Simulation summary

According to DFT-LDA, a nanosheet of Hf1 Se2 has an electron affinity of 5.2 eV. According to MACE-MPA-0 (machine-learned potential), AgCuNiIn in P4/mmm (2 + 2 superlattice) has a volume of 15 Å³ per atom. At the PET-OMAD-S (machine-learned potential) level, TaNbTiCN2 in Pm (1 + 1 superlattice) shows a formation energy of -1.0 eV per atom. At the DFT (PBE) level, Cd2 Pb2 S1 Se1 Te2 in #6 (1/1 SL) shows a volume of 33 Å³ per atom.